Q: What does r2SCAN+U give for cerium(III) oxychloride (CeOCl) in P4/nmm, No. 129?
A: The effective valence band density of states (300 K) is 4.9e+20 cm⁻³, the spacing between the uppermost valence band and the next one of like spin is 0.03 eV and the absolute VBM↑–VBM↓ separation is 2.80 eV.